Task: estimate the r2SCAN on HSE06 geometries result for C on B's site next to a vacancy of B in BN (F-43m) (charge 0, spin 1, about Cs symmetry, nucleus: B with 4 N at 1.51 to 1.58 Å, 3.04 Å from the atom with the most spin, mean of 2 alike) (remark: in a test radical the isotropic part was over 25% off the all-electron value).
Answer: a$_{iso}$(¹¹B) -9.63 MHz and ¹¹B anisotropic hyperfine constant b (A∥ = a + 2b) 1.09 MHz